DFT results

[PBEsol (partly with r2SCAN force constants) + T-matrix and Boltzmann transport] 4H-CSi, interstitial nitrogen (N_i), 4H polytype, neutral, 1 unpaired electron, 1e20 defects/cm³, averaged over directions (remark: the same calculation in r2SCAN missed its lab check; leaves out scattering by the defect's spin or reorientation; from a small supercell, whose images affect the defect strongly): κ_L at 200 K = 336 W/(m·K), κ_L at 400 K = 142 W/(m·K), κ_L at 600 K = 96.1 W/(m·K)